Simulation summary

HfO$_{12}$Tl$_2$U$_3$ (R$\bar{3}$m)
functional: r²SCAN shifted to the HSE06 gap + spin-orbit coupling
refractive index in the long-wavelength limit: 2.03
ε$_∞$: 4.10
refractive index at 589 nm: 2.09
Δn (long-wavelength limit): 0.016
birefringence (λ = 589 nm): 0.003
Abbe number (ν$_d$): 21

Cl$_{12}$OsTe$_2$ (P$\bar{1}$)
functional: r²SCAN+rVV10 shifted to the HSE06 gap
refractive index in the long-wavelength limit: 2.19
ε$_∞$: 4.78
refractive index at 589 nm: 2.33
Δn (long-wavelength limit): 0.154
birefringence (λ = 589 nm): 0.259
direct absorption onset at α = 1 μm⁻¹: 1.42 eV

AgCrH$_6$Rb$_2$ (P$\bar{3}$m1)
functional: r²SCAN shifted to the HSE06 gap
refractive index in the long-wavelength limit: 1.83
ε$_∞$: 3.36
refractive index at 589 nm: 1.91
Δn (long-wavelength limit): 0.260
birefringence (λ = 589 nm): 0.330
Abbe number (ν$_d$): 15

TcO(SO4) (C2/c, No. 15)
functional: r²SCAN shifted to the HSE06 gap
refractive index in the long-wavelength limit: 2.19
ε$_∞$: 4.81
refractive index at 589 nm: 2.44
Δn (long-wavelength limit): 0.571
birefringence (λ = 589 nm): 0.911
direct absorption onset at α = 1 μm⁻¹: 2.13 eV

NpO$_{12}$Rb$_2$Ta$_3$ (R$\bar{3}$m)
functional: r²SCAN shifted to the HSE06 gap
refractive index in the long-wavelength limit: 2.04
ε$_∞$: 4.16
refractive index at 589 nm: 2.12
Δn (long-wavelength limit): 0.002
birefringence (λ = 589 nm): 0.009
direct absorption onset at α = 1 μm⁻¹: 3.37 eV

CsUVBr6 (P312)
functional: r²SCAN+U+rVV10 shifted to the HSE06 gap
refractive index in the long-wavelength limit: 1.73
ε$_∞$: 2.98
refractive index at 589 nm: 1.77
Δn (long-wavelength limit): 0.030
birefringence (λ = 589 nm): 0.041
Abbe number (ν$_d$): 21

BrHHfS (R3m)
functional: r²SCAN+rVV10 shifted to the HSE06 gap
refractive index in the long-wavelength limit: 2.55
ε$_∞$: 6.52
refractive index at 589 nm: 2.70
Δn (long-wavelength limit): 0.196
birefringence (λ = 589 nm): 0.257
Abbe number (ν$_d$): 13

AgCl$_6$Cs$_3$Rb$_2$ (C2/m)
functional: r²SCAN+rVV10 shifted to the HSE06 gap
refractive index in the long-wavelength limit: 1.63
ε$_∞$: 2.65
refractive index at 589 nm: 1.65
Δn (long-wavelength limit): 0.007
birefringence (λ = 589 nm): 0.008
Abbe number (ν$_d$): 46

BBrO$_3$Pb$_2$ (P321)
functional: r²SCAN shifted to the HSE06 gap
refractive index in the long-wavelength limit: 2.00
ε$_∞$: 4.01
refractive index at 589 nm: 2.07
Δn (long-wavelength limit): 0.020
birefringence (λ = 589 nm): 0.025
Abbe number (ν$_d$): 21

Co$_3$F$_{12}$NiTl$_2$ (C2/m)
functional: r²SCAN+U shifted to the HSE06 gap
refractive index in the long-wavelength limit: 1.71
ε$_∞$: 2.92
refractive index at 589 nm: 1.80
Δn (long-wavelength limit): 0.093
birefringence (λ = 589 nm): 0.161
direct absorption onset at α = 1 μm⁻¹: 2.42 eV

Cl$_6$KMnRb (P312)
functional: r²SCAN+U+rVV10 shifted to the HSE06 gap
refractive index in the long-wavelength limit: 1.78
ε$_∞$: 3.18
refractive index at 589 nm: 1.92
Δn (long-wavelength limit): 0.000
birefringence (λ = 589 nm): 0.003
direct absorption onset at α = 1 μm⁻¹: 2.46 eV

Sn2(SO4)F2·H2O (P21/c)
functional: r²SCAN+rVV10 shifted to the HSE06 gap
refractive index in the long-wavelength limit: 1.82
ε$_∞$: 3.30
refractive index at 589 nm: 1.86
Δn (long-wavelength limit): 0.036
birefringence (λ = 589 nm): 0.042
Abbe number (ν$_d$): 28

Al$_2$Se$_2$Te$_2$Zn (P1)
functional: r²SCAN+rVV10 shifted to the HSE06 gap
refractive index in the long-wavelength limit: 2.58
ε$_∞$: 6.64
refractive index at 589 nm: 2.77
Δn (long-wavelength limit): 0.043
birefringence (λ = 589 nm): 0.069
Abbe number (ν$_d$): 10

AsMg$_4$RbSb$_2$ (P4/mmm)
functional: r²SCAN+rVV10 shifted to the HSE06 gap
refractive index in the long-wavelength limit: 2.84
ε$_∞$: 8.04
refractive index at 589 nm: 3.24
Δn (long-wavelength limit): 0.058
birefringence (λ = 589 nm): 0.053
direct absorption onset at α = 1 μm⁻¹: 1.47 eV

C$_9$H$_{16}$O$_5$ (P2$_1$)
functional: r²SCAN+rVV10 shifted to the HSE06 gap
refractive index in the long-wavelength limit: 1.58
ε$_∞$: 2.50
refractive index at 589 nm: 1.59
Δn (long-wavelength limit): 0.009
birefringence (λ = 589 nm): 0.009
Abbe number (ν$_d$): 79

AgHfF6 (Fm-3m)
functional: r²SCAN shifted to the HSE06 gap
refractive index in the long-wavelength limit: 1.53
ε$_∞$: 2.33
refractive index at 589 nm: 1.63
direct absorption onset at α = 1 μm⁻¹: 2.50 eV
calculated energy difference ΔE (absorption onset minus band gap): 0.24 eV
direct absorption onset at α = 10 μm⁻¹: 2.66 eV